Simulation summary

IGZO in P2/m, Hf_In-V_Ga associate, Ga and Zn ordered in rows, charge -1, spin 1/2, on the In site with 6 O at a mean 2.19 Å, about C1 symmetry, nucleus: Ga with 5 O at 1.80 to 2.17 Å, 2.17 Å from the atom with the most spin by PBEsol on HSE06 geometries (remark: the isotropic part lacks core polarization) → isotropic hyperfine parameter a(⁶⁹Ga) -42.5 MHz, b(⁶⁹Ga) (axial hf term, A∥ = a + 2b) -0.94 MHz
wurtzite GaN in P63mc, Sb on N's site, charge +2, spin 1, about C1 symmetry, nucleus: Ga with 3 N at 1.91 to 1.92 Å and 1 Sb at 2.44 Å, 2.44 Å from the atom with the most spin by DD-PBE0 on HSE06 geometries (remark: the ground state is unsure; the isotropic part lacks core polarization) → isotropic hyperfine parameter a(⁶⁹Ga) -36.8 MHz, b(⁶⁹Ga) (axial hf term, A∥ = a + 2b) 2.23 MHz
monoclinic gallium oxide, V_Ga, charge -2, spin 1/2, on the Ga site with 4 O at a mean 1.84 Å, about Cs symmetry, nucleus: Ga with 6 O at 1.91 to 2.11 Å, 1.98 Å from the atom with the most spin, mean of 2 alike by HSE06 (remark: the state is in doubt; the isotropic part lacks core polarization) → isotropic hyperfine parameter a(⁶⁹Ga) -83.9 MHz, b(⁶⁹Ga) (axial hf term, A∥ = a + 2b) -0.69 MHz